Computed values

HSE06 (relaxed in HSE06) + transition-state theory with r2SCAN prefactors predicts that interstitial H in amorphous In-Zn oxide (In:Zn = 2:1) (remark: a learned potential made the glass; the activation energy is too high, to judge by measurements) has a standard deviation over samples of E_a for defect diffusion, charge state +1, T from 100 to 400 °C of 0.23 eV.
r2SCAN on HSE06 geometries gives the Se_O defect in corundum (Al2O3) (charge +1, spin 1/2, about C2 symmetry, nucleus: O with 4 Al at 1.89 to 2.05 Å, 2.72 Å from the atom with the most spin, mean of 2 alike) (remark: this charge is never the stable one; in a test radical the isotropic part was over 25% off the all-electron value) an a_iso(¹⁷O) of -36.6 MHz and an anisotropic ¹⁷O hyperfine coupling constant b (A∥ = a + 2b) of -13.8 MHz.
ωB97M-V//ωB97X-D3(BJ) predicts that the gas-phase dissociation TeH(NHtBu)⁻ (in loosely held pieces) → Te(NHtBu)⁻ + H (remark: not checked against measurements) has a 0 K dissociation energy of 1.46 eV.
ωB97M-V/SMD//B3LYP-D4 predicts that the first intermediate in the aqueous cleavage of the Si-O bond of Si(OSiH3)3-OH (a cluster model of SiO2) by water (helped by ethylenediamine) (3 further explicit waters, etchant at 1 mol/L, associative path; at this point: adduct) has a Wiberg bond index of the Si–O bond to the leaving group of 0.72, a partial charge on the central Si from IAO population analysis of 1.85 e and an IAO atomic charge on the departing O atom of -0.90 e.
rev-vdW-DF2 predicts that the band of the O-H stretch of hydrogen-bonded OH bonded to Si (the higher in wavenumber of 2 such; one mode per cell) at the reacting site after the step O-SiMe3* + SiH2(NEt2)2 → O-SiH2(NEt2)* + SiMe3(NEt2) (earlier: SiMe3(NMe2) binds at O-H and loses NMe2 as HNMe2) on (101)-oriented alpha-cristobalite SiO2 with 4.9 Q3 Si-OH surface sites per nm² (in-plane cell area of 1.6 nm²) (remark: not checked against measurements; the product may have lower forms) has an IR band intensity per simulation cell (electric field along the surface normal) of 19 km/mol.
PBEsol on r2SCAN geometries predicts that Ru-site Ta in amorphous Ru50Ti50 (arithmetic mean over sites) (remark: not checked against measurements; a learned potential made the glass) has an E_sub with μ_Ta and μ_Ru set to the bulk elements of 0.64 eV.
r2SCAN ΔSCF on r2SCAN+rVV10 geometries predicts that a C atom (in C4H12NSi; bonded to 3 H and C; one of 2 alike) of the adsorbed product of the step SiH2(NEt2)2 → SiH2(NEt2)* + NEt2* on clean (10-10) surface of wurtzite ZnO (adsorption density 0.75 nm⁻²) (remark: its lab check passed, but had no case like this; the product may have lower forms) has an E_B(C 1s) (adsorbate-free surface E_vac = 0, calibrated to one experimental line) of 290.35 eV.
r2SCAN on r2SCAN+rVV10 geometries predicts that a C atom (in C4H10AlO; bonded to 3 H and C; one of 2 alike) of reacted AlMe2(OiPr) (split into C4H10AlClO (with Cl from the slab, with no bond to the surface) and CH3 (on Si)) on Cl/Si(111) (1 ML, one Cl on each top Si) (adsorption density 0.87 nm⁻²) (remark: other products may be lower) has a C Bader charge (ground state) of -0.01 e, a final-state partial charge on C from Bader analysis, including the charge of the core hole of -1.11 e, a Bader electrons gained by the adsorbate upon core-hole creation (overestimates the charge transfer) of 0.09 and a highest minus lowest initial-state C 1s core-level shift (CLS) among like atoms of 0.09 eV.